DFT results

Calculations on electrons in Ba4SeS3 [Cmmm] with HSE06 + spin-orbit coupling yield a Seebeck coefficient α for a doping density of 1e+18/cm³ at 900 K of -642 uV/K, a Seebeck coefficient α for a doping density of 1e+19/cm³ at 900 K of -444 uV/K, a Seebeck coefficient α for a doping density of 1e+20/cm³ at 900 K of -250 uV/K and a Seebeck coefficient α for a doping density of 1e+21/cm³ at 900 K of -92 uV/K.
With DFT (r2SCAN), we obtain for cubic GaV4S8 a 1D u_rms(Ga) at 0 K of 0.040 Å, a 1D u_rms(V) at 0 K of 0.043 Å and a 1D u_rms(S) at 0 K of 0.048 Å.
Calculations on CsNa2Cl3·2H2O [C2/c] with DFT (r2SCAN) yield a minimum oxygen–hydrogen bond distance d_min of 0.97 Å, a minimum hydrogen–chlorine bond distance d_min of 2.15 Å, a minimum sodium–oxygen bond distance d_min of 2.35 Å, a minimum sodium–chlorine bond distance d_min of 2.79 Å and a minimum cesium–chlorine bond distance d_min of 3.42 Å.
With r2SCAN and HSE06, we obtain for cobalt mercury thiocyanate (HgCo(SCN)4) [I-4] a max. longitudinal piezo coefficient e of 0.03 C/m2, a magnitude of the hydrostatic piezoelectric coefficient dh of 0.0 pC/N, a max. thickness-mode k² of 0.0 %, a maximum thickness-shear electromechanical coupling coefficient k² of 1.4 %, a largest effective e31 of a substrate-clamped film of 0.09 C/m2 and a max. energy harvesting FoM of 0.18 GPa.
With r2SCAN+U, we obtain for gaspéite (nickel carbonate) (at 600 K) a wavenumber below which modes carry 50% of the heat in a polycrystal with 100 nm grains of 135 cm^-1 and a wavenumber below which modes carry 90% of the heat in a polycrystal with 100 nm grains of 270 cm^-1.
Calculations on holes in Ag3(PF6)F2 [C222] with HSE06 + spin-orbit coupling (remark: The holes are so heavy that they may hop rather than move in bands, which the calculation assumes) yield a Seebeck coefficient α for a doping density of 1e+18/cm³ at 900 K of 838 uV/K, a Seebeck coefficient α for a doping density of 1e+19/cm³ at 900 K of 640 uV/K, a Seebeck coefficient α for a doping density of 1e+20/cm³ at 900 K of 441 uV/K and a Seebeck coefficient α for a doping density of 1e+21/cm³ at 900 K of 241 uV/K.
With r2SCAN+rVV10, we obtain for HgZn3Te4 [Pmn21] an rms displacement u_rms of Te along [100] at T = 298 K of 0.115 Å, a root-mean-square displacement of tellurium atoms along b at 298 K of 0.115 Å and a u_rms of Te along c at 298 K of 0.111 Å.
With r2SCAN+U and HSE06, we obtain for MgZnNiTi3O9 [P3] a max. longitudinal piezo coefficient e of 0.20 C/m2, a maximum longitudinal piezoelectric strain coefficient of 1.2 pC/N, a highest piezoelectric d constant for shear deformation of 2.1 pC/N, a magnitude of the hydrostatic piezoelectric coefficient dh of 0.3 pC/N, a maximum longitudinal piezoelectric voltage coefficient g33* of 6.5 mV m/N and a max. thickness-mode k² of 0.1 %.